At the B3LYP-D4/C-PCM with 12 explicit outer waters level, [HfF4(OH)2]2- in aqueous media (singlet octahedral complex) shows an average Hf–F bond length of 2.059 Å, a mean bond length ⟨Hf–OH⟩ of 2.069 Å, a hydrogen-bond number NHB (donor: solute, acceptor: outer waters) of 1 and a number of H-bonds accepted from outer-shell waters of 8. At the B3LYP-D4/C-PCM with 12 explicit outer waters level, the aqueous species HfF(OH)(H2O)5²⁺ (pentagonal dipyramidal, spin singlet) shows an average Hf–F bond length of 2.035 Å, a mean bond length ⟨Hf–OH⟩ of 1.993 Å, an average Hf–Ow bond distance of 2.231 Å, a hydrogen-bond number NHB (donor: solute, acceptor: outer waters) of 9 and a number of H-bonds accepted from outer-shell waters of 1. According to B3LYP-D4/C-PCM with 12 explicit outer waters, the monocation [HfF3(H2O)5]⁺ in water solution (spin singlet, dodecahedral coordination) has an average Hf–F bond length of 2.030 Å, an average Hf–Ow bond distance of 2.306 Å, a hydrogen-bond number NHB (donor: solute, acceptor: outer waters) of 8 and a number of H-bonds accepted from outer-shell waters of 4. At the B3LYP-D4/C-PCM with 12 explicit outer waters level, aqueous [HfF(OH)2(H2O)4]⁺ (pentagonal bipyramidal, singlet) shows an average Hf–F bond length of 2.033 Å, a mean bond length ⟨Hf–OH⟩ of 2.071 Å, an average Hf–Ow bond distance of 2.255 Å, a hydrogen-bond number NHB (donor: solute, acceptor: outer waters) of 9 and a number of H-bonds accepted from outer-shell waters of 4. At the B3LYP-D4/C-PCM with 12 explicit outer waters level, [HfF6]2- in aqueous media (singlet octahedral complex) shows an average Hf–F bond length of 2.033 Å, a hydrogen-bond number NHB (donor: solute, acceptor: outer waters) of 0.00 and a number of H-bonds accepted from outer-shell waters of 8. According to B3LYP-D4/C-PCM with 12 explicit outer waters, [HfF3(OH)3]2- in aqueous media (singlet octahedral complex) has an average Hf–F bond length of 2.067 Å, a mean bond length ⟨Hf–OH⟩ of 2.093 Å, a hydrogen-bond number NHB (donor: solute, acceptor: outer waters) of 3 and a number of H-bonds accepted from outer-shell waters of 10.